First-principles data

- NaAgLiRhH6 [F-43m]: LDA (remark: doubtful: the cell and its end members may not have kept one structure) ΔH_mix relative to Na2LiRhH6 (Fm-3m) and Ag2LiRhH6 (Fm-3m) -11.45 meV atom⁻¹